Simulation summary

crystalline CuOs/Al2O3, with 7 O/nm² at the interface | DFT (r2SCAN) (remark: a learned potential made the glass; this method failed its lab check) | metal gate effective work function: 5.972 eV
NiRu/ZrO2 | DFT (r2SCAN) (remark: a learned potential made the glass; this method failed a lab check: effective work function on HfO₂) | metal gate effective work function: 4.424 eV